{"formula": "polar orthorhombic (Pca21) ZrO2 with Ca on 6.25% of the cation sites and W on 6.25% of the cation sites", "case": "stress-free, one quasi-random Zr28Ca2W2O64 cell, uniform polarization reversal with the polar and spacer layers swapping roles", "xc": "r2SCAN+rVV10", "volume per cation site at the transition state [Å^3]": 34.22, "calculated band gap (at the transition state) [eV]": 3.02}
{"formula": "polar o-HfO2 with 12.5% of the cations replaced by Sc and 3.12% of the O sites left vacant as compensation", "case": "in-plane cell vectors of the polar phase's (001) plane scaled by -2% biaxial strain, own orientation of lowest energy, one special quasi-random Hf28Sc4O62 cell", "xc": "r2SCAN+rVV10", "cell volume divided by the number of cation sites [Å^3]": 32.89, "mean in-plane stress (tensile positive) [GPa]": -2.1}
{"formula": "polar orthorhombic (Pca21) Hf0.5Zr0.5O2 with Ca on 6.25% of the cation sites and compensating vacancies on 3.12% of the O sites", "case": "clamped to the polar phase's (111) plane at +2% biaxial strain, in its own lowest orientation, one quasi-random Hf15Zr15Ca2O62 cell", "xc": "r2SCAN+rVV10", "cell volume divided by the number of cation sites [Å^3]": 34.51, "mean in-plane stress (tensile positive) [GPa]": 5.8}
{"formula": "Y-doped polar orthorhombic HfO2 (Pca2₁) with Y on 12.5% of cation sites, compensating vacancies on 3.12% of O sites, and the dopants filling adjacent cation planes normal to b in turn", "case": "polarization flipped uniformly in a stress-free Hf28Y4O62 cell, Pbcm route with oxygen moving to the other side of the cation planes", "xc": "r2SCAN+rVV10", "volume per cation site at the transition state [Å^3]": 33.21, "calculated band gap (at the transition state) [eV]": 3.95}
{"formula": "Sr,Ta-codoped polar orthorhombic HfO2 (Pca2₁) with 3.12% Sr and 6.25% Ta on the cation sites", "case": "zero pressure, single Hf29Ta2SrO64 SQS realization, lowest switching path found with all atoms free to move independently, 32 f.u.", "xc": "r2SCAN+rVV10", "volume per cation site at the transition state [Å^3]": 33.05, "calculated band gap (at the transition state) [eV]": 4.18}
{"formula": "AlN (wurtzite), Ca content 16.7% and Zr content 16.7% of cation sites", "case": "(0001) film, equibiaxial strain +3%, one SQS realization (Al32Ca8Zr8N48), lowest unconstrained path found for polarization switching in 48 f.u.", "xc": "r2SCAN+rVV10", "volume per cation site at the transition state [Å^3]": 24.86, "c/a (TS)": 1.455, "calculated band gap (at the transition state) [eV]": 2.16}
{"formula": "zinc-blende-type AlN alloyed with Ga and La at cation fractions of 8.33% and 8.33%, respectively", "case": "no applied stress, one SQS realization with cell contents Al40Ga4La4N48", "xc": "r2SCAN+rVV10", "cell volume divided by the number of cation sites [Å^3]": 22.37}
{"formula": "Y,W-codoped polar orthorhombic HfO2 (Pca2₁) with 12.5% Y and 6.25% W on the cation sites", "case": "zero pressure, single Hf26Y4W2O64 SQS realization, lowest switching path found with all atoms free to move independently, 32 f.u.", "xc": "r2SCAN+rVV10", "remark": "the saddle is unconfirmed", "volume per cation site at the transition state [Å^3]": 34.22, "calculated band gap (at the transition state) [eV]": 2.97}
{"formula": "Gd-doped antipolar orthorhombic Pbca HfO2 with 12.5% Gd on the cation sites and 3.12% charge-compensating O vacancies on the O sites", "case": "in-plane cell vectors of the polar phase's (001) plane scaled by -2% biaxial strain, own orientation of lowest energy, one special quasi-random Hf28Gd4O62 cell", "xc": "r2SCAN+rVV10", "cell volume divided by the number of cation sites [Å^3]": 33.75, "mean in-plane stress (tensile positive) [GPa]": -1.8}
{"formula": "polar o-Hf0.5Zr0.5O2 with 6.25% of the cations replaced by Mg and 3.12% of the O sites left vacant as compensation", "case": "ε = +2% (biaxial), (111) film, Hf15Zr15Mg2O62 SQS supercell, uniform P reversal along the tetragonal-mediated path", "xc": "r2SCAN+rVV10", "remark": "the tetragonal structure is distorted", "volume per cation site at the transition state [Å^3]": 33.93, "calculated band gap (at the transition state) [eV]": 4.42}
{"formula": "Ge,Ce-codoped polar orthorhombic Hf0.5Zr0.5O2 (Pca2₁) with 3.12% Ge and 3.12% Ce on the cation sites", "case": "σ = 0, Hf15Zr15GeCeO64 SQS (one configuration), homogeneous P reversal through P4_2/nmc", "xc": "r2SCAN+rVV10", "volume per cation site at the transition state [Å^3]": 33.82, "calculated band gap (at the transition state) [eV]": 2.52}
{"formula": "polar orthorhombic (Pca21) HfO2 with Mg on 6.25% of the cation sites and compensating vacancies on 3.12% of the O sites", "case": "(001) film at -2% biaxial strain, one quasi-random Hf30Mg2O62 cell, lowest unconstrained path found for polarization reversal in 32 formula units", "xc": "r2SCAN+rVV10", "volume per cation site at the transition state [Å^3]": 32.09, "calculated band gap (at the transition state) [eV]": 4.75}
{"formula": "C-doped antipolar Pbca HfO2 (3.12% of anion sites) with charge-compensating vacancies on 3.12% of the O sites", "case": "fully relaxed Hf32C2O60 supercell", "xc": "r2SCAN+rVV10", "cell volume divided by the number of cation sites [Å^3]": 33.10}
{"formula": "Ba,Nb-codoped polar orthorhombic ZrO2 (Pca2₁) with 6.25% Ba and 12.5% Nb on the cation sites", "case": "all stresses relaxed to zero, one SQS model Zr26Nb4Ba2O64, homogeneous (not domain-wall) switching with polar and spacer layers swapped", "xc": "r2SCAN+rVV10", "volume per cation site at the transition state [Å^3]": 34.93, "calculated band gap (at the transition state) [eV]": 3.10}
{"formula": "polar o-Hf0.25Zr0.75O2 with 3.12% of the cations replaced by Ca and 1.56% of the O sites left vacant as compensation", "case": "stress-free, single Zr24Hf7CaO63 special quasirandom structure, collective polarization reversal through the Pbcm intermediate with oxygen crossing the cation planes", "xc": "r2SCAN+rVV10", "volume per cation site at the transition state [Å^3]": 33.11, "calculated band gap (at the transition state) [eV]": 3.65}
{"formula": "rocksalt-structured GaN with 4.17% of its cation sites taken by Be and 4.17% by Hf", "case": "no applied stress, one SQS realization with cell contents Ga44Be2Hf2N48", "xc": "r2SCAN+rVV10", "cell volume divided by the number of cation sites [Å^3]": 18.90}
{"formula": "polar orthorhombic (Pca21) ZrO2 with Ge on 6.25% of the cation sites and Sn on 6.25% of the cation sites", "case": "stress-free, one quasi-random Zr28Ge2Sn2O64 cell, uniform polarization reversal with the polar and spacer layers swapping roles", "xc": "r2SCAN+rVV10", "volume per cation site at the transition state [Å^3]": 33.98, "calculated band gap (at the transition state) [eV]": 4.37}
{"formula": "Ga-doped antipolar orthorhombic Pbca ZrO2 with 6.25% Ga on the cation sites and 1.56% charge-compensating O vacancies on the O sites", "case": "in-plane cell vectors of the polar phase's (111) plane scaled by -2% biaxial strain, own orientation of lowest energy, one special quasi-random Zr30Ga2O63 cell", "xc": "r2SCAN+rVV10", "cell volume divided by the number of cation sites [Å^3]": 32.76, "mean in-plane stress (tensile positive) [GPa]": -7.3}
{"formula": "h-BN-like AlN with 6.25% Hf and 2.08% compensating vacancies on the cation sublattice, constrained to be planar", "case": "lattice-matched in plane to wurtzite (0001), biaxially strained by -2%, one SQS supercell (Al44Hf3N48)", "xc": "r2SCAN+rVV10", "cell volume divided by the number of cation sites [Å^3]": 18.93, "c/a axial ratio": 1.503, "mean in-plane stress (tensile positive) [GPa]": -42.8}
{"formula": "layered hexagonal (held flat) AlN with Mg on 12.5% of the cation sites and W on 4.17% of the cation sites", "case": "stress-free, one quasi-random Al40Mg6W2N48 cell", "xc": "r2SCAN+rVV10", "cell volume divided by the number of cation sites [Å^3]": 20.13, "c/a axial ratio": 1.258}
{"formula": "ZnO with 16.7% cation-site Mn doping in the layered-hexagonal (h-BN-type) phase, layers held planar", "case": "no applied stress, one SQS realization with cell contents Zn40Mn8O48", "xc": "r2SCAN+rVV10", "cell volume divided by the number of cation sites [Å^3]": 22.83, "c/a axial ratio": 1.291, "net spin moment per supercell from a spin-parallel start [μB]": 39.5}
{"formula": "antipolar orthorhombic (Pbca) HfO2 with Ho on 18.8% of the cation sites and compensating vacancies on 4.69% of the O sites", "case": "stress-free, one quasi-random Hf26Ho6O61 cell", "xc": "r2SCAN+rVV10", "remark": "a more distorted form of the stress-free antipolar phase is lower", "cell volume divided by the number of cation sites [Å^3]": 34.01}
{"formula": "polar o-Hf0.25Zr0.75O2 with 12.5% of the cations replaced by La and 3.12% of the O sites left vacant as compensation", "case": "zero pressure, single Zr21Hf7La4O62 SQS realization, lowest switching path found with all atoms free to move independently, 32 f.u.", "xc": "r2SCAN+rVV10", "remark": "the polar phase is strongly distorted", "volume per cation site at the transition state [Å^3]": 35.07, "calculated band gap (at the transition state) [eV]": 4.06}
{"formula": "aluminum and molybdenum co-doped o-HfO2 (Pbcn), dopant contents 12.5% Al and 6.25% Mo of cation sites", "case": "no applied stress, one SQS realization with cell contents Hf26Al4Mo2O64", "xc": "r2SCAN+rVV10", "cell volume divided by the number of cation sites [Å^3]": 35.02}
{"formula": "wurtzite-structure ZnO with 8.33% of its cation sites occupied by Cd", "case": "biaxially strained (-1%) (0001) film, single Zn44Cd4O48 SQS, coherent polarization reversal through the layered hexagonal phase", "xc": "r2SCAN+rVV10", "volume per cation site at the transition state [Å^3]": 21.55, "c/a (TS)": 1.485, "calculated band gap (at the transition state) [eV]": 1.44}
{"formula": "GaN (wurtzite), Zn content 16.7% and Si content 16.7% of cation sites", "case": "(0001) film, equibiaxial strain +2%, one SQS realization (Ga32Zn8Si8N48), lowest unconstrained path found for polarization switching in 48 f.u.", "xc": "r2SCAN+rVV10", "volume per cation site at the transition state [Å^3]": 23.01, "c/a (TS)": 1.605, "calculated band gap (at the transition state) [eV]": 1.74}
{"formula": "polar orthorhombic Hf0.5Zr0.5O2 (space group 29) with a cation-site Ce fraction of 12.5%", "case": "(001) film, equibiaxial strain -2%, one SQS realization (Hf14Zr14Ce4O64), lowest unconstrained path found for polarization switching in 32 f.u.", "xc": "r2SCAN+rVV10", "volume per cation site at the transition state [Å^3]": 33.53, "calculated band gap (at the transition state) [eV]": 2.50}
{"formula": "GaN with 8.33% cation-site In doping in the layered-hexagonal (h-BN-type) phase, layers held planar", "case": "lattice-matched in plane to wurtzite (0001), biaxially strained by -2%, one SQS supercell (Ga44In4N48)", "xc": "r2SCAN+rVV10", "cell volume divided by the number of cation sites [Å^3]": 23.88, "c/a axial ratio": 1.777, "mean in-plane stress (tensile positive) [GPa]": -19.9}
{"formula": "wurtzite AlN co-doped with 25% Mg and 25% Hf on the cation sublattice, with the dopants restricted to every other basal plane", "case": "free of stress, Al24Mg12Hf12N48 per cell, coherent 180° polarization switching through the hexagonal layered form", "xc": "r2SCAN+rVV10", "volume per cation site at the transition state [Å^3]": 22.94, "c/a (TS)": 1.247, "calculated band gap (at the transition state) [eV]": 2.21}
{"formula": "layered hexagonal (held flat) AlN with Mg on 25% of the cation sites and Zr on 25% of the cation sites, with the dopants filling adjacent basal planes in turn", "case": "fully relaxed Al24Mg12Zr12N48 supercell", "xc": "r2SCAN+rVV10", "cell volume divided by the number of cation sites [Å^3]": 23.25, "c/a axial ratio": 1.203}
{"formula": "GaN in the flat-layer P6_3/mmc-type hexagonal structure (planarity imposed), with Mg on 16.7% and Hf on 16.7% of cation sites", "case": "lattice-matched in plane to wurtzite (0001), biaxially strained by +2%, one SQS supercell (Ga32Mg8Hf8N48)", "xc": "r2SCAN+rVV10", "cell volume divided by the number of cation sites [Å^3]": 22.88, "c/a axial ratio": 1.414, "mean in-plane stress (tensile positive) [GPa]": -9.7}
{"formula": "polar orthorhombic Hf0.5Zr0.5O2 (space group 29) with a cation-site Sn fraction of 6.25%", "case": "(001) film, equibiaxial strain +2%, one SQS realization (Hf15Zr15Sn2O64), lowest unconstrained path found for polarization switching in 32 f.u.", "xc": "r2SCAN+rVV10", "volume per cation site at the transition state [Å^3]": 34.72, "calculated band gap (at the transition state) [eV]": 4.51}